Simulation summary

- face-centered cubic Pd: GGA-PBEsol Drude plasma energy (mean over directions) 7.485 eV, resistivity times mean free path, ρλ (mean over directions) 4.042 10⁻¹⁶ Ω m²; vs observed: plasma energy 5.5 eV